Calculated properties

[r2SCAN ΔSCF on r2SCAN+rVV10 geometries] HfO₂(001) (monoclinic, clean surface), Cl atom (bonded to Ti, and to 2 Hf of the surface) of intact adsorbed TiCl4, coverage 0.95 per nm² (remark: not checked against measurements; the surface is metastable, as it has a lower form; at best metastable, as a reacted form is lower): core-level Cl 2p3/2 binding-energy shift (relative to Cl bonded to Ti in gaseous TiCl4) = -1.11 eV, initial-state part of the Cl 2p3/2 shift (relative to Cl bonded to Ti in gaseous TiCl4) = 0.04 eV, final-state (screening) part of the Cl 2p3/2 shift (relative to Cl bonded to Ti in gaseous TiCl4) = -1.15 eV